DFT results

[rev-vdW-DF2] S in-diffusion at Si-terminated C54 TiSi2(111), axes a < b < c, 1.5 S atoms/nm², from its most stable site on the surface to that up to 2.15 Å deep (remark: not checked against measurements; the clean surface is partly reconstructed; the saddle leads to a state with a displaced host atom): rate prefactor (300 °C) = 2.9e+12 s⁻¹
[r2SCAN molecular dynamics] uncovered (-111) face of HfO2 in the monoclinic phase, one impact of a neutral 25 eV Ar atom, incident along the normal, aimed at a point 0.1 Å from the middle of the widest gap between the top atoms, on a line that passes 0.30 Å from O 2.0 Å below the top and 1.78 Å from Hf 1.5 Å below the top, slab at 0 K, depths below the host's highest atom, negative above it (remark: one trajectory, not a mean): kinetic energy of the slab (at 1.2 fs) = 0.00 eV, kinetic energy of the slab (at 7.1 fs) = 0.00 eV, kinetic energy of the slab (at 13 fs) = 0.00 eV, kinetic energy of the slab (at 19 fs) = 0.05 eV, kinetic energy of the slab (at 25.4 fs) = 0.45 eV, kinetic energy of the slab (at 33.2 fs) = 4.12 eV
[rev-vdW-DF2//r2SCAN+rVV10] Si(110), with one H on each top Si atom, reaction Si-H* + BuSH → Si-SBu* + H2 (BuSH = butanethiol), 1.25 nm² cell (remark: r2SCAN+rVV10 missed its lab check on barriers): activation barrier (from the adsorbed state) = 1.70 eV, transition-state energy (relative to the separated reactants) = 1.31 eV
[r2SCAN+rVV10//rev-vdW-DF2] the reaction HN(CH3)2* → N(CH3)2* + H* on Mo(110) (remark: the same calculation in rev-vdW-DF2 missed its lab check): activation barrier from the adsorbed reactant = 0.85 eV, energy of the transition state relative to the gas-phase reactant = -0.59 eV
[r2SCAN + transition-state theory with a kT/h prefactor] threefold-coordinated Si atom bonded to two Si and one O, close to the interface of HfO2/SiO2 on Si(001), 0.6 Å into the Si from interface 1, the upper (001) face of Si against SiO2, total charge 0, reaction: Si-H + H2O → Si-OH + H2 (remark: one path at one site in one model; the products have a lower arrangement; not checked against measurements): log10 of the zero-point-corrected reverse rate per second (at 125 °C) = -6.8, log10 of the zero-point-corrected reverse rate per second (at 400 °C) = 1.5
[r2SCAN+rVV10] amorphous TiO2 with 4.1 OH per nm², dicarbonyl(methylcyclopentadienyl)(nitrosyl)molybdenum adsorbed, 1.46 nm² cell (remark: not checked against measurements; one patch of a glass that a learned potential made): molecular adsorption energy (negative if bound) = -1.01 eV
[B2GP-PLYP-D3(BJ)//ωB97X-D3(BJ)] gaseous SBr⁺, triplet, cation of: sulfur monobromide (remark: the singlet is spin-contaminated, so the true gap is probably about twice this): electronic energy of the singlet relative to the triplet = 0.32 eV
[r2SCAN+rVV10] polar o-HfO2 with 3.12% of the cations replaced by Mg and 1.56% of the O sites left vacant as compensation, in-plane cell vectors of the polar phase's (111) plane scaled by +2% biaxial strain, own orientation of lowest energy, one special quasi-random Hf31MgO63 cell: effective coordination number of Mg = 5.4, mean bond length of Mg = 2.121 Å, effective coordination number of Hf = 6.6, mean bond length of Hf = 2.137 Å, effective coordination number of O = 3.4, mean bond length of O = 2.137 Å
[DFT (r2SCAN)] the asymmetric 34.3° tilt grain boundary about [110], (-6 6 5)/(1 -1 -3) in CsCl-type NiAl (remark: a lower structure may exist): excess volume per area = 0.38 Å, shortest Al-Al distance = 2.65 Å, shortest Al-Ni distance = 2.27 Å, shortest Ni-Ni distance = 2.40 Å
[transition-state theory on ωB97M-V//r2SCAN+rVV10] a-SiO2 with a surface OH coverage of 4.1 per nm², reaction [C4H10O2Si]H* + HfCl4 → [C4H10O2Si]HfCl3* + HCl at a full inhibitor layer of butyltrihydroxysilane (bound by Si(nBu)(OH)3 + H* → SiC4H11O2* + H2O; 2.8 per nm²), less one molecule per cell,, 1.45 nm² slab cell, gas phase at 10 Pa (remark: not checked against measurements; one patch of a glass that a learned potential made; the slab has a lower form; with estimated vibrations): log10 of the net rate per site in s⁻¹, ignoring competing reactions (150 °C) = 3.6, log10 of the net rate per site in s⁻¹, ignoring competing reactions (250 °C) = 4.1, log10 of the net rate per site in s⁻¹, ignoring competing reactions (350 °C) = 4.1
[DFT (r2SCAN)] AlN (aluminum nitride), nitrogen vacancy, in the q = +1 charge state (remark: such values missed their lab check, which had only other elements): initial-state Al 2p binding-energy shift from the perfect crystal (mean over 3 atoms 1.9 Å from the defect's centre) = 1.10 eV, initial-state Al 2p binding-energy shift from the perfect crystal (one atom 2.0 Å from the defect's centre) = 1.10 eV, initial-state Al 2p binding-energy shift from the perfect crystal (one atom 3.1 Å from the defect's centre) = 0.46 eV
[DFT (r2SCAN)] RhAl (rhodium aluminide) (space group Pm-3m), tungsten-on-rhodium substitution (remark: not checked against measurements): formation energy relative to that of W's most stable site (extreme Rh-rich limit, where a native defect costs no energy) = 0.94 eV, formation energy relative to that of W's most stable site (extreme Al-rich limit, where a native defect costs no energy) = 0.00 eV, formation energy relative to that of W's most stable site (chemical potentials midway between their two extremes) = 0.00 eV
[ωB97X-D3(BJ)] gaseous Nb(OEt)4⁺, singlet, cation of: tetraethoxoniobium: Nb-O distance (center to ligand) = 1.817 Å, smallest O-Nb-O angle = 109 degrees, largest O-Nb-O angle = 110 degrees
[optB88-vdW//rev-vdW-DF2] reaction Al(CH3)2(Cp)* → Al(CH3)(Cp)* + CH3* on Al-terminated RuAl(100) (remark: this method puts whole depositions too far uphill): reaction energy (each species adsorbed separately) = 0.14 eV
[LAK on r2SCAN geometries] amorphous InGaZnO4 of low density (5.53 g/cm³), O atom (neighbours Ga at 1.88 Å (which has 3 O), Ga at 1.89 Å (4 O), In at 2.20 Å (5 O); 2.45 Å from the defect) at an O vacancy (charge +1; the missing O was bonded to 2 In and 2 Ga; nearest metals Ga at 1.9 Å, In at 2.1 Å, Ga at 2.5 Å, In at 2.6 Å and Ga at 3.4 Å) (remark: a learned potential made the glass; this form is never the stable one in HSE06): net s spin on the atom (in its PAW sphere) = 0.005 electrons, net p spin on the atom (in its PAW sphere) = 0.051 electrons
[ωB97X-D3(BJ)] the gas-phase oxidative addition RhCl(CO) + NH3 → RhH(NH2)Cl(CO): activation entropy at 298 K and 1 bar (from separated reactants, singlet path) = -138.9 J/(mol K), zero-point contribution to the activation enthalpy (from separated reactants, singlet path) = -1.3 kJ/mol
[r2SCAN ΔSCF] amorphous In-Ga-Zn-O (In:Ga:Zn = 3:2:1), O atom (neighbours Zn at 2.06 Å (which has 5 O), In at 2.15 Å (5 O), In at 2.16 Å (6 O), In at 2.24 Å (6 O); 2.68 Å from the defect) at interstitial H (charge -1; as H on metal; nearest metals In at 1.9 Å, In at 1.9 Å, Zn at 2.7 Å, In at 3.2 Å and In at 3.3 Å) (remark: not checked against measurements; a learned potential made the glass; usually not the lowest form at this charge; without the cell's charged background, about 0.2 eV higher per unit of positive charge): core-level O 1s binding-energy shift (relative to its element's mean in the defect-free film) = -0.84 eV
[ωB97M-V/C-PCM//B3LYP-D4] the aqueous cleavage of the B-O bond of B(OH)2-OSi(OH)3 (a cluster model of borosilicate glass) by water (helped by H3PO4), 3 further explicit waters, etchant at 1 mol/L, associative path (remark: this method missed its lab check): Gibbs energy of the reactant complex relative to the separated reactants (25 °C) = 14.6 kJ/mol, Gibbs energy of the first transition state relative to the separated reactants (B-O forms, 25 °C) = 46.8 kJ/mol, Gibbs energy of the first intermediate relative to the separated reactants (adduct, 25 °C) = 45.7 kJ/mol, Gibbs energy of the second intermediate relative to the separated reactants (adduct, 25 °C) = 54.3 kJ/mol, Gibbs energy of the product complex relative to the separated reactants (25 °C) = 38.3 kJ/mol
[r2SCAN+rVV10//rev-vdW-DF2] the reaction Cu(hfac)* + O* → Cu* + CF3C(O)2CHC(CF3)O* on Cu(111), hfac: hexafluoroacetylacetonate (remark: the same calculation in rev-vdW-DF2 missed its lab check; the saddle is only one stage's, and another may be higher; DFT didn't follow the whole path): activation barrier from the separately adsorbed reactants = 0.43 eV
[rev-vdW-DF2] CHCHCH2O adsorbed on the Co(0001) surface: net Bader charge on the adsorbate = -1.05 e, work function change on adsorption (one adsorbate per 0.85 nm²) = -0.66 eV, highest harmonic wavenumber of the adsorbate = 2995 cm-1
[one-shot HSE06 on r2SCAN+rVV10 orbitals and geometries] free-standing rock-salt (Fm-3m) MgO(100) slab with 8 cation layers, clean film held at -2% biaxial lattice strain (remark: not checked against measurements; the k-mesh can miss a band edge): ionisation energy (mean of both faces) = 6.26 eV, electron affinity (mean of both faces) = 1.06 eV, computed band gap (counting any surface states) = 5.2 eV
[transition-state theory with Eckart tunneling on ωB97M-V//ωB97X-D3(BJ)] gas-phase reaction Al(CH3)3 + cyclo[CH2SiH2CH2SiH2] → Al(CH2SiH2CH2SiH2CH3)(CH3)2, second reactant: a molecular model of a carbosilane ring of two Si; surface modeled: a low-k organosilicate (remark: not checked against measurements): log10 of the reaction probability per collision (100 °C, high-pressure limit) = -19.1, log10 of the reaction probability per collision (200 °C, high-pressure limit) = -16.3, log10 of the reaction probability per collision (300 °C, high-pressure limit) = -14.5, log10 of the reaction probability per collision (400 °C, high-pressure limit) = -13.1
[optB88-vdW//r2SCAN+rVV10] bare (110) face of tungsten, inhibitor layer of benzenethiol (bound by PhSH → C6H5* + S* + ½ H2), supercell area of 1.48 nm² (remark: r2SCAN+rVV10 missed its lab check on layers' densities and losses; the first product reacted further; this form may be reached only by further steps): saturation coverage (until sites run out or further molecules gain over 2.0 eV less than the first) = 2.0 molecules per nm²
[LAK on r2SCAN geometries] amorphous In-Ga-Zn-O (In:Ga:Zn = 1:3:2), O atom (of a hydroxyl; neighbours Zn at 1.98 Å (which has 5 O), In at 2.15 Å (6 O); H at 0.982 Å; 0.98 Å from the defect) at interstitial H (charge -1; as a hydroxyl; nearest metals Zn at 2.4 Å, In at 2.7 Å, In at 2.8 Å, Ga at 2.8 Å and Ga at 3.0 Å) (remark: such values missed their lab check; a learned potential made the glass; it may ionize in a larger cell; metals trap two of the electrons, and in HSE06 such forms are almost never as stable as charge +1): quadrupole coupling C_Q of ¹⁷O = 5.44 MHz, field-gradient asymmetry η = 0.85
[LC-ωPBE-D3(BJ)/SMD//B3LYP-D4] aqueous reaction between the F⁻ anion and Si(OH)3-CH2SiH3 (a cluster analogue of SiC or SiCO) that breaks the Si–C linkage, no further explicit waters, etchant at 1 mol/L, associative path (remark: this method missed its lab check; B3LYP-D4 and ωB97M-V disagree, so the saddle may be misplaced; with so few waters the separated reactants lie too high, so the etchant seems too reactive): Gibbs energy barrier at 25 °C (largest rise from the reactants or any minimum reached first) = 103.7 kJ/mol, log10 of the Eyring rate per bond in s⁻¹ (25 °C, 1 mol/L of etchant) = -5.4
[DFT (PBEsol)] perovskite SrTiO3 with 2 substitutional Nb_Ti and 1 V_Sr in 4 formula units, most favorable arrangement found, cell and ions relaxed, space group C2, pseudo-cubic axes with a ≤ b ≤ c, monodomain fixed-strain response at 0 K (remark: the same calculation in r2SCAN+rVV10 missed its lab check; the cell is polar, so this may be a frozen ferroelectric's response; omits the quantum motion that keeps real SrTiO3 non-polar): permittivity between fields of ±1 MV/cm (along a) = 211, polarization induced by 1 MV/cm (along a) = 18.57 μC/cm², energy density stored at 1 MV/cm (along a) = 6.05 J/cm³
[PBEsol with a finer k-mesh on r2SCAN+rVV10 geometries] tetragonal P4mm BaTiO3(001) slab between two Rh-terminated RhAl(001) contacts held at the same potential, 17 cation-containing layers, BaO facing the electrodes, RhAl of CsCl type strained into registry with the film, atomically abrupt, monodomain (remark: the same calculation in r2SCAN+rVV10 missed its lab check; the electrode is strained by up to 5.7%; includes any change in the interface's bonding): change in the electron barrier on polarization switching (pointing away from the electrode minus toward it) = -0.11 eV
[r2SCAN+rVV10//rev-vdW-DF2] CHCHCHC adsorbed on Al-terminated θ-CuAl2(001) (remark: the same calculation in rev-vdW-DF2 missed its lab check): formation energy (against CH4(g) and H2(g)) = 5.19 eV
[ωB97X-D3(BJ)] gaseous C2F5⁻, singlet, anion of: pentafluoroethyl radical: least positive Hirshfeld charge on one F atom = -0.21 e, most positive Hirshfeld charge on one F atom = -0.13 e, least positive Hirshfeld charge on one C atom = -0.28 e, most positive Hirshfeld charge on one C atom = 0.11 e
[r2SCAN+rVV10 on rescaled PBEsol geometries] MoSi2 (molybdenum disilicide), (210) facet, C11b structure, unreconstructed, vicinal to (110) (remark: not checked against measurements): work function = 4.7 eV
[ωB97X-D3(BJ)] gaseous MoEtCl4, name: tetrachloro(ethyl)molybdenum: Hirshfeld charge on the Mo atom = 0.65 e, Hirshfeld charge on the ethyl ligand = 0.01 e, least positive Hirshfeld charge on one Cl atom = -0.18 e, most positive Hirshfeld charge on one Cl atom = -0.13 e, Hirshfeld spin population on the Mo atom = 0.81, Hirshfeld spin population on the ethyl ligand = -0.02
[hybrid DFT (HSE06)] beta-silicon nitride (space group P63/m), iron interstitial, spin state with total moment 2 μB for defect charge -2 and 1 μB for defect charge -3 (remark: the same atoms are lower as another defect; may be a broken-symmetry spin state): transition level above valence band (-2/-3) = 5.66 eV, transition level below conduction band (-2/-3) = 0.10 eV